According to PBEsol at r²SCAN's lattice, an interstitial H atom in cubic Sc2O3 (Ia-3) (C3 geometry, q = -1) has an average H–Sc bond length (3 bonds of the defect H, 80-site supercell, single k-point) of 2.099 Å.